DFT results

Formula, Symmetry, Case, Method, Remark, Direction-averaged hole mass mh (harmonic mean) [m0]
zinc blende CTi, F4̄3m, -, MS2, doubtful, 0.865
ordered Ga₀.₂₅Al₀.₇₅P₀.₇₅As₀.₂₅, R3m, +1.2% uniaxial strain along [0001], r2SCAN+D3(BJ), -, 0.324